Computed values

With optB88-vdW, we obtain for a two-dimensional (2D) nanosheet of BiSbSeTe2 (space group R3m, No. 160) (3L) a cleavage energy of 0.36 J/m².